According to MACE-MPA-0 (machine-learned potential), ordered Mg0.2Cd0.8O (space group I4/m) (remark: without LO-TO splitting) has a top zone-centre optical mode of 405 1/cm.
According to PBEsol, Ca3PdCu (space group P21/m) (remark: without LO-TO splitting) has a top zone-centre optical mode of 226 1/cm.
According to PBEsol, Cd4HgSeTe4 (space group Imm2) (remark: without LO-TO splitting) has a top zone-centre optical mode of 182 1/cm.
At the PET-OMAD-S (machine-learned potential) level, MgCdSSe (space group Cm) (remark: without LO-TO splitting) shows a top zone-centre optical mode of 325 1/cm.
At the PET-MAD-S 1.6 (machine-learned potential) level, CdSn4Se5 (space group I4/m) (remark: without LO-TO splitting) shows a top zone-centre optical mode of 142 1/cm.
According to PET-OMat-S (machine-learned potential), Y2Ge3 (space group Immm) (remark: without LO-TO splitting) has a top zone-centre optical mode of 232 1/cm.
According to r2SCAN, Ti4CrPd3 (space group P4/mmm) (remark: without LO-TO splitting) has a top zone-centre optical mode of 311 1/cm.
According to MACE-MPA-0 (machine-learned potential), Ca2MgRh3 (space group P63/mmc) (remark: without LO-TO splitting) has a top zone-centre optical mode of 296 1/cm.
According to PET-OMat-S (machine-learned potential), Fe4Pt3Ni (space group P4/mmm) (remark: without LO-TO splitting) has a top zone-centre optical mode of 281 1/cm.
According to r2SCAN, NbCo2Ni (space group R-3m) (remark: doubtful; without LO-TO splitting) has a top zone-centre optical mode of 292 1/cm.
According to EAM (force field), Ta3WMo2 (space group P4/mmm) (remark: without LO-TO splitting) has a top zone-centre optical mode of 210 1/cm.
At the SevenNet-0 (machine-learned potential) level, CaCu2Al (space group R3m) (remark: without LO-TO splitting) shows a top zone-centre optical mode of 299 1/cm.
According to PET-OMAD-S (machine-learned potential), Ta8Au (space group I4/mmm) (remark: without LO-TO splitting) has a top zone-centre optical mode of 165 1/cm.
At the PBEsol level, Sc2CuGa3 (space group P3m1) (remark: without LO-TO splitting) shows a top zone-centre optical mode of 266 1/cm.
At the PBEsol level, YIr2O6 (space group P-31m) (remark: not the ground state; without LO-TO splitting) shows a top zone-centre optical mode of 669 1/cm.
According to PET-MAD-S 1.6 (machine-learned potential), SrMgSe2 (space group R-3m) (remark: without LO-TO splitting) has a top zone-centre optical mode of 267 1/cm.
According to PBEsol, Ti2PdZn (space group I4/mmm) (remark: without LO-TO splitting) has a top zone-centre optical mode of 291 1/cm.
At the SevenNet-0 (machine-learned potential) level, NbMoCo4 (space group P-3m1) (remark: without LO-TO splitting) shows a top zone-centre optical mode of 333 1/cm.
According to PBEsol, MgRuO4 (space group P21/c) (remark: without LO-TO splitting) has a top zone-centre optical mode of 726 1/cm.
According to optB88-vdW, InAlTe3 (space group R3m) (remark: without LO-TO splitting) has a top zone-centre optical mode of 257 1/cm.
According to PBEsol, Al3BNP3 (space group Cm) (remark: without LO-TO splitting) has a top zone-centre optical mode of 723 1/cm.
According to PET-OMAD-S (machine-learned potential), Pd4Au3Sn (space group I4/mmm) (remark: without LO-TO splitting) has a top zone-centre optical mode of 193 1/cm.
According to r2SCAN, Co2Ag3Cu (space group P3m1) (remark: without LO-TO splitting) has a top zone-centre optical mode of 237 1/cm.
According to PBEsol, Pd7Ag2 (space group P-31m) (remark: without LO-TO splitting) has a top zone-centre optical mode of 198 1/cm.